Simulation summary

crystal & symmetry & case & method & remark & ΔE$_{sub}$ [eV] \\
\hline
skutterudite BaRu$_{4}$Sb$_{12}$ & - & Fe replacing Ru, 1 out of 8 & optPBE-vdW & doubtful: it includes the strain energy of another functional's geometry & 0.56 \\
ordered Ga$_{0.2}$Al$_{0.8}$As$_{0.6}$Sb$_{0.4}$ & #119 & Sn replacing Al (site 1 of 2), 1 out of 20 & DFT-PBEsol & doubtful & 1.10 \\
Pb$_{4}$SnS$_{3}$Se$_{2}$ & #44 & Ag replacing Pb (site 4 of 4), 1 out of 12 & MS1 & doubtful: it includes the strain energy of another functional's geometry & 1.32 \\
ordered Sn$_{0.25}$Ge$_{0.75}$Se$_{2}$ & #5 & P replacing Se (site 4 of 4), 1 out of 24 & PET-OMat-S (machine-learned potential) & - & 1.46 \\
ZnSnSb2 & I-42d & Cr substituting for Sn, 1 in 8 & r2SCAN+rVV10 & doubtful: it includes the strain energy of another functional's geometry & 1.24 \\
Co$_{2}$Al$_{2}$Si & #164 & In replacing Al, 1 out of 12 & DFT-PBEsol & - & 1.21 \\
B11 TiAg & - & Ta replacing Ti, 1 out of 16 & rev-vdW-DF2 & doubtful: it includes the strain energy of another functional's geometry & 0.51 \\
KB6 & Pm-3m & Cl substituting for B, 1 in 24 & PET-OMat-S (machine-learned potential) & - & 1.04 \\
Cu$_{2}$ZnSiSe$_{4}$ & #31 & B replacing Zn, 1 out of 4 & DFT-PBEsol & - & 2.89 \\
TiGa2F8 & C2/m & Ge substituting for Ga, 1 in 6 & r2SCAN+rVV10 & - & 1.52 \\
ordered YZn$_{2}$Ga$_{0.5}$Al$_{1.5}$ & #115 & Hg replacing Ga, 1 out of 4 & r2SCAN+SOC & doubtful: it includes the strain energy of another functional's geometry & 0.28 \\
CV$_{2}$ & #164 & Ag replacing vanadium, 1 out of 18 & DFT-PBEsol & - & 3.50 \\
ordered In$_{0.5}$Ga$_{0.5}$P$_{0.375}$As$_{0.625}$ & #156 & Se replacing P (next to 3 Ga and 1 In), 1 out of 9 & DFT (r2SCAN) & - & 0.16 \\
Nb$_{6}$RhAu & #200 & Pd replacing Au, 1 out of 4 & optB86b-vdW & doubtful: it includes the strain energy of another functional's geometry & -0.15 \\
ordered Ga$_{0.5}$Al$_{0.5}$As$_{0.75}$Sb$_{0.25}$ & #156 & Be replacing Al (site 2 of 2), 1 out of 8 & vdW-DF3-opt1 & doubtful: it includes the strain energy of another functional's geometry & 0.71 \\
Mg5GaSn & P4/mmm & Cd substituting for Ga, 1 in 8 & SG4 & - & 0.39 \\
PrPd3S4 & Pm-3n & Y substituting for Pr, 1 in 4 & DFT-PBEsol & doubtful & 0.27 \\
GaAl$_{2}$N$_{2}$As & #156 & Hg replacing Al (site 3 of 4), 1 out of 16 & r2SCAN+D4 & doubtful & 3.49 \\
Y$_{3}$Ag$_{3}$Si$_{2}$Ge & #157 & Sb replacing Si, 1 out of 6 & DFT-PBEsol & - & -0.07 \\
LiO8 & P-1 & Na substituting for Li, 1 in 4 & rVV10 & - & 0.36 \\
1T-NbS2 & P-3m1 & Ta substituting for Nb, 1 in 9 & r2SCAN+D3(BJ) & - & -0.13 \\
RbAgZnSe$_{2}$ & #12 & Pb replacing Ag, 1 out of 6 & DFT (r2SCAN) & - & 0.85 \\
RbBr2Cl & P-1 & I substituting for Cl, 1 in 6 & AM05 & doubtful: it includes the strain energy of another functional's geometry & 0.49 \\
Zr3Ti3Sn2Si & P-62m & Mn substituting for Zr, 1 in 9 & DFT-PBEsol & - & 2.21 \\
SrCrO$_{4}$ & #88 & vanadium replacing Cr, 1 out of 4 & DFT (r2SCAN) & - & -0.12 \\
ordered Mg$_{0.375}$Cd$_{0.25}$Zn$_{0.375}$Se & #6 & Ga replacing Zn (site 2 of 3), 1 out of 6 & r2SCAN+D3(BJ)-ATM & - & 1.34 \\
FeSb$_{4}$ & #5 & Co replacing Fe, 1 out of 6 & DFT-PBEsol & - & -0.18 \\
A15 Mo$_{3}$Ir & - & Pd replacing Ir, 1 out of 8 & SevenNet-0 (machine-learned potential) & - & 0.86 \\
TlNbOF4 & C2 & Zr substituting for Nb, 1 in 4 & DFT-PBEsol & - & 0.62 \\
Hf$_{5}$In & #189 & Ti replacing Hf (next to 10 Hf and 2 In), 1 out of 30 & hybrid DFT (HSE06) & - & 0.14 \\
Ag2ZnSiO4 & Pc & Cr substituting for Si, 1 in 4 & DFT (r2SCAN) & doubtful & 3.22 \\
La4BiAs2Se & P2/m & W substituting for Bi, 1 in 4 & optB88-vdW & doubtful: it includes the strain energy of another functional's geometry & 6.26 \\